We ran DFT (PBEsol) on the (101) surface of Nb3IrPt2 (P4/mmm) (10.9 Å film) and found that its E_surf is 2.96 J m-2.

We ran DFT (PBEsol) on the neutral v_Cu defect in L21 TiCu2In (32-atom cell) and found that its density of states within about 0.4 eV of the Fermi energy is 0.523 states/eV per atom.

We ran AM05 on the Pt_Pd defect (4-fold site) in Pd3Te4 (I41/amd) (1 in 12) and found that its density of states within about 0.4 eV of the Fermi energy is 0.561 states/eV per atom.

When TiCo2Al2 (I4/mmm) is calculated with DFT-LDA, the density of states within about 0.4 eV of the Fermi energy is 0.990 states/eV per atom, the spin polarisation near the Fermi level is -28.65 % and the maximum local spin moment is 1.134 Bohr magnetons.

We ran DFT-LDA on the neutral N_i defect in Y6Sb5Se (C2/m) (36-atom cell) and found that its density of states within about 0.4 eV of the Fermi energy is 0.208 states/eV per atom.

We ran r2SCAN meta-GGA on the (110) surface plane of Ag4Zn5Al (P4/mmm) (7.9 Å film) and found that its work function is 4.33 eV.

When the B_Ge defect in Sr3GeO5 (I4/mcm) (1 in 4) is calculated with DFT (PBEsol), the total magnetic moment per cell is 1 Bohr magnetons and the maximum local spin moment is 0.154 Bohr magnetons.

When LiMgLa2Rh2Si4 (C222) is calculated with MACE-MPA-0 (machine-learned potential), the modulus of rigidity (Hill average) is 47.56 GPa, the Young's modulus (Voigt–Reuss–Hill average) is 122.3 GPa, the highest Gamma-point phonon wavenumber of the calculated cell is 447.8 cm⁻¹, the ΔE_mix vs. I-4m2 MgLaRhSi2 and I-4m2 LiLaRhSi2 is 6.993 meV per atom, the Hill-averaged Poisson ratio is 0.285 and the isotropic aggregate V_P is 5.301 km s⁻¹.

We ran r2SCAN meta-GGA on the Mg_Zn defect in CrRu2Zn (P4/mmm) (12.5% Mg) and found that its density of states within about 0.4 eV of the Fermi energy is 0.804 states/eV per atom, its spin polarisation near the Fermi level is 47.37 % and its maximum local spin moment is 1.711 Bohr magnetons.

We ran BLYP on the neutral v_O defect in Ti6NO2 (P-31m) (27-atom cell) and found that its density of states within about 0.4 eV of the Fermi energy is 0.724 states/eV per atom.

We ran PBEsol+DMFT on Sr substituting for La (20-fold site) in LaCo4B (P6/mmm) (1 in 6) and found that its largest long-lived d-shell local moment in the paramagnetic state is 1.301 Bohr magnetons and its largest instantaneous d-electron local moment is 1.749 Bohr magnetons.

We ran r2SCAN meta-GGA on As substituting for P in Sr2CaP2O8 (R-3m) (1 in 8) and found that its lattice constant a is 5.374 Å, its cell length c is 19.55 Å, its average distance from the dopant site to its 4 nearest neighbors is 1.680 Å and its relative variation of the volume per atom is 1.154 %.

When Sc substituting for Hf (site 2 of 2) in Hf4ZnGeC2 (P-6m2) (1 in 16) is calculated with DFT (PBEsol), the substitutional energy is 0.31 eV.

When the neutral v_Ir defect in SrIrRh2Ga4 (R-3m) (32-atom cell, from the pure elements) is calculated with r²SCAN+D3(BJ)+SOC (remark: doubtful: it includes the strain energy of another functional's geometry), the formation energy E_f is 0.68 eV.

When the (110) surface plane of full-Heusler ScPd2Pb (4.7 Å film) is calculated with DFT-LDA, the work function is 4.17 eV.

When the (110) surface plane of Ni7Zn3 (C2/m) (10.3 Å film) is calculated with HSE06 hybrid DFT, the theoretical bandgap energy is 0.00 eV.